First-principles data

| Formula | System | Functional | Remark | Cu 2p3/2 binding energy (referenced to the Fermi level, calibrated to one measured line) [eV] | Copper 2p3/2 core-electron binding energy shift (ΔCEBE) from the same level in the substrate [eV] |
|---|---|---|---|---|---|
| clean Cu(111) surface | surface Cu atom (bonded to 9 Cu, and to Cl of the adsorbate; level with the adsorbate-free surface's top heavy atom; one of 5 alike) beside the adsorbed product of the step WCl5 → WCl4* + Cl*, surface coverage 1.14 nm⁻² | RPBE ΔSCF on r2SCAN+rVV10 geometries | its lab check passed, but had no case like this; may be in another magnetic state; the product may have lower forms | 932.45 | -0.36 |